DFT results

amorphous SiO2 with 4.1 OH per nm², reaction MoOF4 → MoOF3* + F* at a full inhibitor layer of acetic acid (bound by AcOH + OH* → C2H3O2* + H2O; 3.4 per nm²), less one molecule per cell,, 1.45 nm² cell | r2SCAN+rVV10 (remark: one patch of a glass that a learned potential made; the slab has a lower form) | r‡(Mo–O) for the reacting atoms: 1.96 Å | r‡(F–Si) for the reacting atoms: 1.65 Å | r‡(Mo–F) for the reacting atoms: 2.35 Å | r‡(O–Si) for the reacting atoms: 2.22 Å
the reaction SiH3CH2CHCH2* → CH2CHCH2* + SiH3* on Si-terminated MnP-type RhSi(011) (axes b < a < c) | harmonic transition-state theory on RPBE//rev-vdW-DF2 (remark: it probably has a faster way to split) | log₁₀ of the forward rate constant kf (s⁻¹) at 200 °C: -5.3 | log₁₀ of the forward rate constant kf (s⁻¹) at 300 °C: -2.0 | log₁₀ of the forward rate constant kf (s⁻¹) at 400 °C: 0.4 | log10 of the reverse rate constant in s⁻¹ at 300 °C, per site at unit coverages: -9.3 | log10 of the probability of reaction per surface impingement from the gas at 300 °C: -20.0
amorphous Al2O3 with 7.2 OH/nm², bis(tert-butylimido)bis(dimethylamido)molybdenum adsorbed on a full inhibitor layer of acetylacetone (enol) (bound by Hacac + OH* → C5H7O2* + H2O; 3.6 per nm²), less one molecule per cell,, cell footprint 1.11 nm² | HSE06-D3(BJ)//r2SCAN+rVV10 (remark: not checked against measurements; crowded by its periodic images; one patch of a glass that a learned potential made; the slab has a lower form) | energy of molecular adsorption, with negative values meaning bound: -1.10 eV
clean (110) surface of NiAl, surface Al atom (bonded to 6 Ni and 4 Al, and to Co of the adsorbate; level with the adsorbate-free surface's top heavy atom) beside intact adsorbed CoCp(CO)2, adsorbed at an areal density of 1.08/nm² | r2SCAN+rVV10 | minimum Al–Ni bond length: 2.46 Å | maximum bond distance r_max(Al–Ni): 2.55 Å | shortest Al–Al bond length: 2.86 Å | longest Al–Al bond: 2.92 Å | r(Al_surf–Co_ads): 2.48 Å
one Zn atom on free-standing pristine monolayer GaSe | RPBE on r2SCAN+rVV10 geometries (remark: the same calculation in r2SCAN+rVV10 missed its lab check) | binding energy at the global-minimum site with respect to the free atom, positive if bound: -0.11 eV | relative energy of the permeation transition state (reference: isolated atom): 2.54 eV
gas-phase reaction Al(CH3)3 → Al(CH2)(CH3) + CH4 | ωB97M-V//PBE0-D3(BJ) (remark: this method missed its lab check on main-group barriers) | ΔH‡_298 (single step): 322.4 kJ mol⁻¹
tetragonal La2IrIn8 (space group P4/mmm, #123), cell and coordinates from the r²SCAN meta-GGA | HSE06 | ballistic conductance per unit area across the (001) plane: 0.262 ×10¹⁵ S/m² | ballistic conductance per unit area across the (100) plane: 0.463 ×10¹⁵ S/m² | ballistic conductance per unit area across the (110) plane: 0.486 ×10¹⁵ S/m² | ballistic conductance per unit area across the (101) plane: 0.451 ×10¹⁵ S/m² | ballistic conductance per unit area across the (111) plane: 0.473 ×10¹⁵ S/m²
gas-phase reaction MoO2I → MoO2 + I | r2SCAN+rVV10//PBE0-D3(BJ) (remark: not checked against measurements) | ΔH_298K of reaction: 317.0 kJ mol⁻¹
amorphous In-Ga-Zn-O (In:Ga:Zn = 1:3:2), Ga atom (with a share of the trapped electrons; neighbours O at 1.87, 1.89 and 1.95 Å; nearest metal Zn at 2.57 Å; 1.38 Å from the defect) at an O vacancy (charge 0; the missing O was bonded to 1 In, 1 Ga and 2 Zn; nearest metals Ga at 1.4 Å, Zn at 1.4 Å, In at 2.5 Å, Zn at 2.7 Å and Zn at 3.4 Å) | LAK ΔSCF on r2SCAN geometries (remark: not checked against measurements; a learned potential made the glass) | EB(Ga 2p) − ⟨EB(Ga 2p, defect-free film)⟩: -0.65 eV
amorphous InGaZnO4, O atom (bonded to 1 In, 1 Ga and 1 Zn; 3.05 Å from the defect) at interstitial H (charge -1; as H on metal; nearest metals Ga at 1.8 Å, In at 1.9 Å, Ga at 2.7 Å, Zn at 3.0 Å and In at 3.1 Å) | r2SCAN (remark: such values missed their lab check; a learned potential made the glass; usually not the lowest form at this charge) | ¹⁷O C_Q: 6.15 MHz | EFG tensor asymmetry: 0.21
oxygen vacancy (V_O) in the vicinity of the SiO2/Si(111) interface, 5.6 Å from interface 2 in a-SiO2, coordinated by 2 Si | TASK (remark: one site in one model; shallow levels aren't counted) | q for all EF within the Si band gap: 0.00 e
W (110), bare, bis(cyclopentadienyl)dimethylhafnium adsorbed on a full inhibitor layer of butanethiol (bound by BuSH → C4H9* + S* + ½ H2; 2.7 per nm²), cell footprint 1.48 nm² | r2SCAN+rVV10 (remark: not checked against measurements) | energy of molecular adsorption, with negative values meaning bound: -0.78 eV